Simulation summary

PBEsol gives Ba2 O6 Pb1 Sn1 (No. 12) (ε_[100] = -2%, uniaxial) (remark: without LO-TO splitting) an ω_max(Γ) of 671 cm⁻¹.